Calculated properties

When a free-standing (112) film of 8 cation layers cut from tetragonal (P42/nmc) HfO2 (indexed on a 3.6 × 3.6 × 5.2 Å cell, with 2 × (O replaced by 2 F) on each face per 36 Å² cell) is calculated with r2SCAN+rVV10 (remark: not checked against measurements; it may have no barrier to the lower form; only metastable), the change from the bulk in the spacing between cation layers 1 and 2 (counted from the face with the higher vacuum level) is -5.1 %, the change from the bulk in the spacing between cation layers 2 and 3 (counted from the face with the higher vacuum level) is 5.1 %, the change from the bulk in the spacing between cation layers 3 and 4 (counted from the face with the higher vacuum level) is -0.5 %, the change from the bulk in the spacing between cation layers 4 and 5 (counted from the face with the higher vacuum level) is 2.1 %, the change from the bulk in the spacing between cation layers 5 and 6 (counted from the face with the higher vacuum level) is -0.5 % and the change from the bulk in the spacing between cation layers 6 and 7 (counted from the face with the higher vacuum level) is 5.8 %. When an unsupported 4-cation-layer (001) slab cleaved from ferroelectric o-Hf0.5Zr0.5O2 (Pca21) (P ∥ c, alternating Hf/Zr planes, 1 × (OH⁻ on the P+ face, H⁺ on the P− face) adsorbed per 26 Å²) is calculated with r2SCAN+rVV10 (remark: not checked against measurements), the change from the bulk in the spacing between cation layers 1 and 2 (counted from the polarization's positive face) is -4.1 %, the change from the bulk in the spacing between cation layers 2 and 3 (counted from the polarization's positive face) is 0.1 % and the change from the bulk in the spacing between cation layers 3 and 4 (counted from the polarization's positive face) is -1.7 %. When a free-standing (100) film of 6 cation layers cut from polar orthorhombic (Pca21) ZrO2 (polar axis c, with 1 × (O replaced by 2 Cl) on each face per 26 Å² cell) is calculated with r2SCAN+rVV10 (remark: not checked against measurements), the change from the bulk in the spacing between cation layers 1 and 2 (counted from the surface, mean of both faces) is -5.3 %, the change from the bulk in the spacing between cation layers 2 and 3 (counted from the surface, mean of both faces) is -0.7 % and the change from the bulk in the spacing between cation layers 3 and 4 (counted from the surface, mean of both faces) is -0.3 %.